Calculated properties

Calculations on the (100) surface of Rb2CdSnTe4 in I-42m (4.4 Å film) with HISS yield an ionization energy of 5.98 eV.
Calculations on Fe_Al (next to 1 Al and 4 Au) in Ba₂Au₂Al₆Si₃ in No. 107 (1/12 substitution) with HSEsol yield a DOS near E_F (about ±0.4 eV) of 0.278 states/eV per atom, an electron spin polarization in an energy window around E_F of 1.23 %, a M_tot per cell of 3.518 μB and a maximum spin magnetic moment on a single atom of 3.554 μB.